formula & symmetry & theory & fraction of hole scattering due to polar phonons in the pure crystal at 600 K [%] & best-to-worst-axis S²σ ratio at 600 K from AMSET, at the hole concentration that maximises the best-axis S²σ & maximum p-type power factor along the best axis at 600 K from AMSET [μW/(cm K²)] & σ (p = 10¹⁹ cm⁻³, 600 K, AMSET) [S/cm] & μ_h (p = 10¹⁹ cm⁻³, 600 K, AMSET) [cm2/V·s] \\
\hline
In2AsP & I-42d, #122 & AMSET without the carriers' screening of phonons (r2SCAN's bands fitted to HSE06's, with spin-orbit coupling) & 89 & 1.1 & 37.2 & 79 & 49 \\
NiMgLa2O6 & R-3, #148 & AMSET without the carriers' screening of phonons (r2SCAN's bands fitted to HSE06's, with spin-orbit coupling) & 99 & 1.5 & 5.6 & 2 & 1 \\
NaP2 & C2/m, #12 & AMSET without the carriers' screening of phonons (r2SCAN's bands fitted to HSE06's, with spin-orbit coupling) & 98 & 2.8 & 7.6 & 17 & 11 \\
Ga2SiSe & I-42d, #122 & AMSET without the carriers' screening of phonons (r2SCAN's bands fitted to HSE06's, with spin-orbit coupling) & 88 & 1.0 & 47.4 & 53 & 33 \\
In2Cu2Te3S & C2, #5 & AMSET without the carriers' screening of phonons (r2SCAN's bands fitted to HSE06's, with spin-orbit coupling) & 94 & 1.3 & 25.5 & 70 & 44 \\
orthorhombic MgSiN2 & Pna21 & AMSET without the carriers' screening of phonons (r2SCAN's bands fitted to HSE06's, with spin-orbit coupling) & 79 & 3.8 & 11.5 & 6 & 4 \\
chalcopyrite silver aluminum selenide & - & AMSET without the carriers' screening of phonons (r2SCAN's bands fitted to HSE06's, with spin-orbit coupling) & 92 & 1.5 & 12.4 & 7 & 4 \\
Ga2TeSe2 & I41md, #109 & AMSET without the carriers' screening of phonons (r2SCAN's bands fitted to HSE06's, with spin-orbit coupling) & 97 & 1.6 & 4.4 & 14 & 9 \\
Tl3NaTe2 & C2/m, #12 & AMSET without the carriers' screening of phonons (r2SCAN's bands fitted to HSE06's, with spin-orbit coupling) & 90 & 2.9 & 8.2 & 27 & 17 \\
SnCa3Se4 & P4/mmm, #123 & AMSET without the carriers' screening of phonons (r2SCAN's bands fitted to HSE06's, with spin-orbit coupling) & 98 & 1000 & 11.4 & 95 & 60 \\
wurtzite ZnS & P63mc & AMSET without the carriers' screening of phonons (r2SCAN's bands fitted to HSE06's, with spin-orbit coupling) & 97 & 1.1 & 13.9 & 11 & 7 \\
chalcopyrite zinc tin phosphide & I-42d, #122 & AMSET without the carriers' screening of phonons (r2SCAN's bands fitted to HSE06's, with spin-orbit coupling) & 86 & 1.1 & 54.4 & 92 & 57 \\
InBi3Te6 & R3m, #160 & AMSET without the carriers' screening of phonons (r2SCAN's bands fitted to HSE06's, with spin-orbit coupling) & 81 & 2.0 & 5.2 & 126 & 48 \\
monoclinic BiSrO3 & - & AMSET without the carriers' screening of phonons (r2SCAN's bands fitted to HSE06's, with spin-orbit coupling) & 97 & 1.4 & 12.4 & 8 & 5 \\
Cs2TeSe3 & P21/c, #14 & AMSET without the carriers' screening of phonons (r2SCAN's bands fitted to HSE06's, with spin-orbit coupling) & 98 & 6.8 & 1.1 & 1 & 0.0 \\
HgMgS2 & P-4m2, #115 & AMSET without the carriers' screening of phonons (r2SCAN's bands fitted to HSE06's, with spin-orbit coupling) & 95 & 1.8 & 9.1 & 5 & 3 \\